DFT results

| compound | case | method | remark | result |
|---|---|---|---|---|
| Ga dangling bond back-bonded to three N atoms near the interface of SiO2 on the polar faces of GaN | Ga-face GaN(0001)/SiO2, interface no. 1, 0.7 Å on the GaN side | HSE06 | one site in one model; one charge is only metastable; this method failed its lab check on Si and SiC | 0/-1 trap level above the GaN valence band edge 3.76 eV; E_CBM(GaN) − ε(0/-1) -0.55 eV; ε(0/-1) − E_VBM, a-SiO2 4.80 eV; conduction band minimum of amorphous SiO2 minus the (0/-1) charge transition level 2.67 eV |
| interstitial H near the Al2O3/GaN(0001) interface | in a-Al2O3, 3.7 Å from interface 1 with the Ga face (0001) of GaN, relaxed with 1 O bond(s) at charge +1 and 1 Al bond(s) at charge -1 | r2SCAN | one site in one model; one charge is only metastable; its depth differs with its charge; the same calculation in HSE06 missed its lab check | +1/0 trap level above the GaN valence band edge 3.85 eV |
| N vacancy near the interface of pseudomorphic Al0.25Ga0.75N on GaN(0001) | d = 1.6 Å from interface 1 into GaN, (0001) Ga-face of GaN abutting Al0.25Ga0.75N, NN: 4 Ga | TASK | one site in one model; the same calculation in HSE06 missed its lab check | +1/0 trap level above the GaN valence band edge 2.66 eV; 0/-1 trap level above the GaN valence band edge 2.71 eV |
| interstitial H near the interface of Si3N4 on the polar faces of GaN | 2.5 Å into the amorphous Si3N4 from interface 2, the N face, (000-1), of GaN against Si3N4, bonded to 1 N at charge +1, bonded to 1 Si at charge -1 | r2SCAN | one site in one model; a metastable level in HSE06; the H stays a proton, with its electrons on the stack's own atoms; its depth differs with its charge; the same calculation in HSE06 missed its lab check | 0/-1 trap level above the GaN valence band edge 1.99 eV |